Calculated properties

According to hybrid DFT (HSE06), Mg2NbCu3 (P4/mmm) has a c33 of 119.2 GPa, a c44 of 76.16 GPa, a Poisson's ratio (Voigt–Reuss–Hill average) of 0.281, a polycrystalline longitudinal elastic wave velocity vl of 5.018 km s⁻¹, a transverse sound velocity vt of the polycrystalline aggregate of 2.769 km s⁻¹ and a Debye temperature (elastic) of 369.7 K.